First-principles data

H/Ge(110) at a coverage of one H on every top-layer Ge atom, etch step (*Ge)(*GeH)2GeH + HF(g) + H2O(g) → (*Ge)(*GeH)2GeF + H2(g) + H2O(g) (HF replacing H, with H2O as the proton's relay), 1.36 nm² cell by r²SCAN+rVV10 -> change in outward dipole moment per cell from the initial surface to the transition state 0.04 e Å, Hirshfeld partial charge on the reacting germanium in the transition state 0.16 e, Hirshfeld partial charge on the reacting fluorine in the transition state -0.23 e, Hirshfeld partial charge on the reacting oxygen in the transition state -0.16 e, change in supercell dipole along the outward surface normal, from the pre-reaction surface to the post-reaction surface free of gaseous products -0.17 e Å
2×1-reconstructed Si(001) with all other surface sites terminated by Cl, reaction AlCl3(g) → AlCl2* + Cl* (dissociative adsorption) at the two atoms of one dimer (bare Si and bare Si), 2.36 nm² cell by r²SCAN+rVV10 -> change in outward dipole moment per cell from the initial surface to the transition state -0.19 e Å, q_Hirshfeld(reacting Al) at the TS 0.36 e, q_Hirshfeld(reacting Cl) at the TS -0.06 e, change in the cell's outward dipole (with the products adsorbed, from the surface before the step) -0.14 e Å
α-cristobalite SiO2(101) with 4.9 single silanols per nm², etch step (*O)Si(OH)3 + H3PO4(g) → *OH + Si(OH)3(OPO(OH)2)(g) (H3PO4 breaking the last Si-O back bond; once the site has reacted with 2 H2O), 1.63 nm² cell by r²SCAN+rVV10 -> change in supercell dipole along the outward surface normal, from the pre-reaction surface to the post-reaction surface free of gaseous products 0.38 e Å
OH/H-terminated Si0.5Ge0.5(100) (OH on Si and H on Ge in each dimer, alternating sides of the row), etch step (*Ge)(*GeH)(*Si)Si(OH) + H2O(g) + H2O(g) → (*GeH)(*Si)Si(OH)2 + *GeH + H2O(g) (H2O breaking the Si-Ge back bond, with a second H2O as the proton's relay), at the Si that starts bonded to O at 1.66, Si at 2.36, Ge at 2.39 and Ge at 2.47 Å, whose 2.39 Å bond breaks, 1.22 nm² cell by r²SCAN+rVV10 (remark: one random arrangement of the alloy) -> change in outward dipole moment per cell from the initial surface to the transition state 0.19 e Å, Hirshfeld partial charge on the reacting germanium in the transition state -0.07 e, Hirshfeld partial charge on the reacting silicon in the transition state 0.29 e, change in supercell dipole along the outward surface normal, from the pre-reaction surface to the post-reaction surface free of gaseous products -0.01 e Å